Computed values

Q: What does r2SCAN molecular dynamics give for the recoil ejection of H from the surface of H/Si0.5Ge0.5(100)-(2×1) (1 H per dimer atom) + HF (1.6 nm⁻²) (single recoil event of 3.326 eV, outermost H knocked outward at 0° to the surface normal, 1 H-Ge bond to the substrate, 1.22 nm² supercell at 0 K)?
A: The H kinetic energy perpendicular to the surface at 2.26 fs is 2.31 eV, the H kinetic energy perpendicular to the surface at 5.24 fs is 1.02 eV, the H kinetic energy perpendicular to the surface at 9.7 fs is 0.46 eV and the H kinetic energy perpendicular to the surface at 16.01 fs is 0.23 eV.

Task: estimate the r2SCAN molecular dynamics result for the recoil ejection of H from the surface of β-Si3N4 (0001) face with 6.0 Si–H/nm² plus 6.0 NH/nm² (H atom 0.37 Å below the topmost atom, with 1 H-N bond to the surface, 5.23 eV recoil along the outward surface normal, 1.50 nm² cell, 0 K, single trajectory).
Answer: H kinetic energy perpendicular to the surface at 1.84 fs 3.11 eV, H kinetic energy perpendicular to the surface at 4.6 fs 0.88 eV, H kinetic energy perpendicular to the surface at 10.62 fs 0.23 eV, H kinetic energy perpendicular to the surface at 18.39 fs 0.22 eV, H kinetic energy perpendicular to the surface at 26.32 fs 0.21 eV and H kinetic energy perpendicular to the surface at 34.43 fs 0.20 eV